First-principles data

crystal, symmetry, system, functional, remark, ΔHf [eV atom⁻¹]
orthorhombic Ca₂La₂CuAgO₈, No. 38, -, r2SCAN, -, -2.36
monoclinic TiNbSn₂S₈, No. 10, -, rev-vdW-DF2, -, -0.86
trigonal CsNiIrCl₆, No. 149, -, SevenNet-l3i5+D3(BJ) (machine-learned potential), -, -0.94
Y4V3GaO12, P-1, -, r2SCAN, -, -3.26
orthorhombic Y₄BSeS₂, No. 74, ordered Imma structure with 62% unlike-atom pairs, PBEsol, -, -1.62
rhombohedral KReBr₆, No. 148, -, PET-OMat-S (machine-learned potential), -, -0.80
V2CrSi6, C222, -, TPSS, doubtful: it includes the strain energy of another functional's geometry, -0.51
rhombohedral GaAl₆Sb₄As₃, No. 160, -, r2SCAN, -, -0.37